compound; symmetry; system; functional; remark; result
N on S's site beside N on S's site in the same plane in free-standing monolayer 2H-WS2; -; -; DFT-HSE06; not checked against measurements; complex binding energy (energy released on pairing) for neutral pair from neutral constituents 0.22 eV
Al3Hf; I4/mmm; Al-Hf divacancy, D022 structure; RPBE; not checked against measurements; complex binding energy (energy released on pairing) for Al vacancy and Hf vacancy 0.31 eV
Al2Sc intermetallic; Fd-3m, no. 227; V_Al-V_Sc divacancy; DFT-r2SCAN; not checked against measurements; complex binding energy (energy released on pairing) for Al vacancy and Sc vacancy 0.23 eV
RuSi (ruthenium silicide); Pm-3m, no. 221; substitutional Si on the Ru sublattice paired with a single Ru vacancy; RPBE; "not checked against measurements; may depend on the cell's size"; complex binding energy (energy released on pairing) for Ru vacancy and Si on Ru's site 0.36 eV
Mn_W with an adjacent Se vacancy in freestanding single-layer 2H-WSe2; -; -; rev-vdW-DF2; "its spin or shape changed in this method; not checked against measurements"; complex binding energy (energy released on pairing) for neutral pair from neutral constituents 0.71 eV
Al3Lu intermetallic; Pm-3m, no. 221; substitutional Al on the Lu sublattice paired with a single Lu vacancy; DFT-PBEsol; not checked against measurements; complex binding energy (energy released on pairing) for Lu vacancy and Al on Lu's site 0.04 eV
Ni3Si (nickel silicide); Pm-3m, no. 221; substitutional Ni on the Si sublattice paired with a single Si vacancy; DFT-r2SCAN; "not checked against measurements; uses lower magnetic states in which it wasn't relaxed"; complex binding energy (energy released on pairing) for Si vacancy and Ni on Si's site 0.07 eV
Sb on Sn's site beside a vacancy of S in free-standing monolayer 1T-SnS2; -; -; rev-vdW-DF2; not checked against measurements; complex binding energy (energy released on pairing) for neutral pair from neutral constituents 0.61 eV
Sn_BV_N centre in freestanding single-layer hexagonal BN; -; -; r2SCAN+rVV10; "depends on the cell's size; not checked against measurements"; complex binding energy (energy released on pairing) for neutral pair from neutral constituents 5.21 eV
LuSi (lutetium silicide); Cmcm, no. 63; substitutional Lu on the Si sublattice paired with a single Si vacancy; DFT-r2SCAN; not checked against measurements; complex binding energy (energy released on pairing) for Si vacancy and Lu on Si's site 1.54 eV
CaSi; Cmcm; Ca-Si divacancy; DFT-PBEsol; not checked against measurements; complex binding energy (energy released on pairing) for Si vacancy and Ca vacancy 0.64 eV
Ti5Si3; P63/mcm; Si on Ti's site paired with one Ti vacancy; RPBE; "not checked against measurements; uses lower magnetic states in which it wasn't relaxed"; complex binding energy (energy released on pairing) for Ti vacancy and Si on Ti's site 0.11 eV
Hf_Mo with an adjacent Te vacancy in freestanding single-layer 2H-MoTe2; -; -; rev-vdW-DF2; not checked against measurements; complex binding energy (energy released on pairing) for neutral pair from neutral constituents 0.22 eV
OsAl intermetallic; Pm-3m, no. 221; V_Os-V_Al divacancy; RPBE; "not checked against measurements; its lowest form is 2 × Os vacancy plus Os on Al's site; uses lower magnetic states in which it wasn't relaxed"; complex binding energy (energy released on pairing) for 2 × Os vacancy and Os on Al's site 0.80 eV
Al5W intermetallic; P6322, no. 182; V_Al-V_W divacancy; DFT-PBEsol; not checked against measurements; complex binding energy (energy released on pairing) for Al vacancy and W vacancy 0.31 eV
CoSi; P213; Si on Co's site paired with one Co vacancy; DFT-r2SCAN; not checked against measurements; complex binding energy (energy released on pairing) for Co vacancy and Si on Co's site 0.07 eV